Calculated properties

Compound; Symmetry; Theory; Electrons' conductivity mass [mₑ]
cadmium silicon phosphide chalcopyrite; -; a thermal average over PBEsol's bands (fitted to HSE06's, with spin-orbit coupling); 0.35
monoclinic CsCuAu2S2; C2/m; a thermal average over PBEsol's bands (fitted to HSE06's, with spin-orbit coupling); 0.36